V3Ni in Pm-3n, (210) surface
functional: DFT-r2SCAN
surface energy per unit area: 2.84 J m-2

AgCu4Tb in F-43m, (1 1 0) surface plane
functional: DFT-r2SCAN
surface energy per unit area: 1.64 J m-2